First-principles data

[r²SCAN ΔSCF] reduced-density amorphous InGaZnO4 (ρ = 5.24 g cm⁻³), O atom (neighbours Ga at 1.89 Å (which has 4 O), Ga at 1.91 Å (5 O), Zn at 2.04 Å (4 O), In at 2.42 Å (5 O)), defect-free, melt-quenched sample 2 (remark: not checked against measurements; a learned potential made the glass): core-level O 1s binding-energy shift (relative to its element's mean in the defect-free film) = 0.71 eV
[RPBE ΔSCF on r²SCAN+rVV10 geometries] bare RuAl (110) substrate, O atom (bonded to S, and to Al of the surface) of intact adsorbed SO2, adsorption density 1.00 nm⁻² (remark: not checked against measurements): core-level O 1s binding-energy shift (relative to O bonded to S in gaseous SO2, after adding the adsorbate-free surface's work function) = -4.96 eV
[PBEsol ΔSCF on r²SCAN geometries] monoclinic HfO2(010) between TiN(001) electrodes, O atom (bonded to 2 Hf at 1.99 to 2.01 Å and 1 Ti at 2.36 Å; 2.0 Å from the defect's centre; 2.3 Å into the monoclinic HfO2(010) from the electrode's outer plane) at an O vacancy (4.2 Å into the monoclinic HfO2(010) from the electrode's outer plane) in a stack (remark: atoms' shifts narrowly missed their lab check; one small model of the interface; the stack has a lower, rebuilt form; atoms move off their sites): core-level O 1s binding-energy shift (relative to the same atom without the defect) = 0.19 eV, initial-state part of the O 1s shift (relative to the same atom without the defect) = 0.42 eV, final-state (screening) part of the O 1s shift (relative to the same atom without the defect) = -0.23 eV
[HSE06 ΔSCF on r²SCAN geometries] amorphous In-Zn-O with In:Zn = 1:2, O atom (neighbours Zn at 1.95 Å (which has 4 O), Zn at 2.12 Å (5 O), In at 2.16 Å (5 O), In at 2.17 Å (5 O); 3.87 Å from the defect) at interstitial H (charge -1; as H on metal; nearest metals Zn at 1.6 Å, In at 2.0 Å, Zn at 2.3 Å, Zn at 2.8 Å and In at 3.3 Å) (remark: not checked against measurements; a learned potential made the glass; usually not the lowest form at this charge; without the cell's charged background, about 0.2 eV higher per unit of positive charge): core-level O 1s binding-energy shift (relative to its element's mean in the defect-free film) = -0.18 eV
[PBEsol ΔSCF on HSE06 geometries] polar-face SiO2/4H-SiC interface model 4, O atom (bonded to 2 Si at 1.64 Å with an angle of 131°; 3.1 Å from the defect's centre; 0.9 Å into the amorphous SiO2 from the interface at the Si face (0001) of 4H-SiC) at a regular C-C bond with added H (charge 0; spin moment 1 μB; 1.0 Å into the 4H-SiC from the interface at the Si face (0001) of 4H-SiC) in a stack (remark: atoms' shifts narrowly missed their lab check; one small model of the interface; the mean of any spin-split line; the passivant doesn't stay bonded at the defect; the named bond stays whole, and another breaks): core-level O 1s binding-energy shift (relative to the mean line inside the amorphous SiO2 without the defect) = -0.84 eV
[PBEsol ΔSCF on HSE06 geometries] a-Hf0.5Zr0.5O2-coated a-SiO2, O atom (bonded to 2 Zr at 1.97 to 2.13 Å and 1 Hf at 2.11 Å; 5.7 Å into the amorphous Hf0.5Zr0.5O2 from the interface) in a stack (remark: atoms' shifts narrowly missed their lab check; one small model of the interface): core-level O 1s binding-energy shift (relative to the mean line inside the amorphous Hf0.5Zr0.5O2) = 0.32 eV, initial-state part of the O 1s shift (relative to the mean line inside the amorphous Hf0.5Zr0.5O2) = 0.24 eV, final-state (screening) part of the O 1s shift (relative to the mean line inside the amorphous Hf0.5Zr0.5O2) = 0.08 eV
[HSE06 ΔSCF] Si(001)–SiO2 interface model 3, O atom (bonded to 2 Si at 1.62 to 1.65 Å with an angle of 149°; 1.6 Å from the defect's centre; 0.3 Å into the Si from the interface) at a regular Si-Si bond with added 2 F (charge 0; 0.6 Å into the Si from the interface) in a stack (remark: atoms' shifts narrowly missed their lab check; one small model of the interface; atoms move off their sites; includes this model's interface dipole): core-level O 1s binding-energy shift (relative to the mean line inside the amorphous SiO2 without the defect) = -0.78 eV
[r²SCAN ΔSCF] non-crystalline In–Ga–Zn oxide with [In]:[Ga]:[Zn] = 4:2:3, O atom (neighbours Ga at 1.90 Å (which has 4 O), Ga at 1.99 Å (4 O), In at 2.19 Å (5 O), In at 2.54 Å (5 O); 2.11 Å from the defect) at an O vacancy (charge +2; the missing O was bonded to 3 In; nearest metals In at 2.3 Å, In at 2.4 Å, In at 2.7 Å, Ga at 3.0 Å and Zn at 3.1 Å) (remark: not checked against measurements; a learned potential made the glass; includes a lasting rearrangement of the glass; without the cell's charged background, about 0.2 eV higher per unit of positive charge): core-level O 1s binding-energy shift (relative to its element's mean in the defect-free film) = 0.66 eV